DFT results

[rVV10] Sn2Te3 [R-3m], (0001) in-plane biaxial strain of +1.5%: a = 4.419 angstrom, c = 60.23 angstrom, density = 6.066 g/cm3, avg. NN distance rNN = 3.057 angstrom, smallest first-neighbour distance of tin = 3.013 angstrom, largest Sn–ligand distance in the first coordination shell = 3.417 angstrom
[PBEsol] MnSnCl6 [P312] (remark: not the ground state; doubtful): average electron effective mass = 0.63 mₑ
[PBEsol] N6Sr [P2_1/m]: volume per atom = 14.0 Å³ per atom
[vdW-DF2] CaCuO2 [Cmmm], P = 12 GPa: N(E) within ~0.2 eV of EF = 0.267 states/eV per atom
[GFN1-xTB (tight binding)] Al3As5BIn [R3m], under +1.5% shear between [11-20] and [1-100]: strain energy = 0.235 meV per atom, σ_shear = 0.285 GPa
[SevenNet-l3i5 (machine-learned potential)] Ge4TiYZr4 [P4/m]: modulus of rigidity (Hill average) = 46.09 GPa, isotropic Young's modulus in the Voigt–Reuss–Hill (VRH) scheme = 122.6 GPa, C11 = 184.5 GPa, C12 = 88.02 GPa, C13 = 93.90 GPa, C33 = 160.7 GPa
[r2SCAN+D3(BJ)] TaPtSe3Te [Cm]: smallest first-neighbour distance of tantalum = 2.448 angstrom, largest Ta–ligand distance in the first coordination shell = 3.086 angstrom
[r2SCAN] PdO2F [C2221], -1.5% biaxial strain in the (010) plane: N(E) within ~0.2 eV of EF = 0.454 states/eV per atom, strain energy = 2.540 meV per atom, mean in-plane stress σ∥ (positive = tensile) = -2.517 GPa
[optB88-vdW] SnZn8 [I4/mmm], keeping the Cu8Sn lattice: N(E) within ~0.2 eV of EF = 0.250 states/eV per atom
[r2SCAN] VTi2Si3C6 [P3m1], +2% uniaxial strain along [11-20], other dimensions held: reflectance R at λ = 589 nm = 36.21 %, index of refraction n for 589 nm light = 3.867, imaginary part of the refractive index at 589 nm = 0.748, index of refraction n for 193 nm light = 1.759, imaginary part of the refractive index at 193 nm = 1.771
[HSE06] Rb3SbSeTe3 [R3m]: formation energy from the elements = -0.82 eV per atom
[BLYP] CuPt8 [I4/mmm]: volume per atom = 16.3 Å³ per atom
[HSE06] AuPdPtZn [I4/mmm]: calculated bandgap = 0.00 eV
[PBEsol+DMFT] Mn4Pt5 [I4/mmm] (remark: not the ground state): maximum long-time d-shell magnetic moment in the paramagnetic phase = 3.809 μB, instantaneous d-shell moment (maximum over sites) = 3.932 μB
[PBEsol] CuEr2O4 [I4/mmm]: volume per atom = 11.9 Å³ per atom
[TM] B-O5Ta2, uniaxial [100] strain of +0.75%: strain energy = 0.459 meV per atom, σ (uniaxial, tension positive) = 1.838 GPa
[r2SCAN] Ge3Se8Sr2 [C2/m], P = 4 GPa: largest Ge–ligand distance in the first coordination shell = 2.629 angstrom, ΔV/V0 = -7.264 %
[HSEsol] ilmenite-type O3TiZn, (0001) in-plane biaxial strain of +3%: calculated direct gap Eg,dir = 4.687 eV [measured: unstrained O3TiZn (R-3): band gap = 3.1 eV]
[r2SCAN] Zr3NO [R-3], +1.12% shear strain between [1-100] and [0001]: avg. NN distance rNN = 2.249 angstrom, smallest first-neighbour distance of nitrogen = 2.237 angstrom, largest N–ligand distance in the first coordination shell = 2.297 angstrom
[GFN1-xTB (tight binding)] PbGe8C [R3m]: volume per atom = 23.4 Å³ per atom
[rVV10] Pd3V [P6_3/mmc] (remark: without LO-TO splitting): maximum zone-center phonon frequency (no LO-TO splitting) = 234 cm⁻¹
[PBEsol] Ca2MnS3 [C2/m], P = 2 GPa: a = 6.649 angstrom, b-axis length = 3.821 angstrom, c = 9.267 angstrom, density = 3.262 g/cm3, avg. NN distance rNN = 2.664 angstrom, smallest first-neighbour distance of calcium = 2.756 angstrom
[PET-OMat-S (machine-learned potential)] Co2Ni5W5 [C2/m] (remark: without LO-TO splitting): maximum zone-center phonon frequency (no LO-TO splitting) = 239 cm⁻¹
[HISS] PuSi [Pm-3m]: N(E) within ~0.2 eV of EF = 1.615 states/eV per atom, spin polarisation in the vicinity of the Fermi level = 45.55 %, highest spin moment of any atom = 4.679 μB, energy relative to the Pnma phase = 1100 meV per atom